| Crystal | Space group | Case | Method | Remark | Isotropic part of the zinc-67 hyperfine coupling [MHz] | Axial component (A∥ − A_iso)/2 of the ⁶⁷Zn hyperfine tensor [MHz] |
|---|---|---|---|---|---|---|
| zinc oxide (ZnO) | - | indium-silver pair (InZn–AgZn), charge +1, spin 1/2, about C1 symmetry, nucleus: Zn with 4 O at 1.96 to 1.99 Å, 3.06 Å from the atom with the most spin | r2SCAN on HSE06 geometries | the isotropic part lacks core polarization | -6.79 | 1.09 |
| IGZO (InGaZnO₄) | No. 10 | missing oxygen atom (VO), Ga and Zn ordered in rows, charge +1, spin 1/2, on the O site with 3 In and 1 Zn at a mean 2.12 Å, about Cs symmetry, nucleus: Zn with 4 O at 1.92 to 2.15 Å, 3.78 Å from the atom with the most spin | HSE06 | this charge is never the stable one; the isotropic part lacks core polarization | 12.6 | 2.19 |
| α-alumina | No. 167 | vacancy-zinc pair (VO–ZnAl), charge +2, spin 1/2, about C1 symmetry, nucleus: Zn with 5 O at 1.90 to 2.01 Å, part of the defect, 2.0 Å from the atom with the most spin | PBEsol on HSE06 geometries | the isotropic part lacks core polarization | -43.3 | -17.4 |
| gallium nitride (GaN) | - | fluorine-zinc pair (Fᵢ–Zn(Ga)), charge -1, spin 1/2, about Cs symmetry, nucleus: Zn with 3 N at 1.95 to 2.02 Å and 1 F at 1.96 Å, part of the defect, 2.91 Å from the atom with the most spin | r2SCAN on HSE06 geometries | the isotropic part lacks core polarization | -2.79 | 0.33 |
| tetragonal germanium dioxide | - | germanium-site zinc (ZnGe), charge +1, spin 3/2, about C2h symmetry, nucleus: Zn with 6 O at 1.95 to 2.06 Å, part of the defect, 2.06 Å from the atom with the most spin | HSE06 | the isotropic part lacks core polarization | -28.1 | -7.43 |
| beta-Ga2O3 | C2/m | Zn on Ga's site next to interstitial Li, charge +2, spin 1, on the Ga site with 4 O at a mean 1.84 Å, about Cs symmetry, nucleus: Zn with 4 O at 1.80 to 2.08 Å, 1 Ga at 2.50 Å and 1 Li at 2.50 Å, part of the defect, 2.99 Å from the atom with the most spin | PBEsol on HSE06 geometries | the isotropic part lacks core polarization | -0.18 | 0.07 |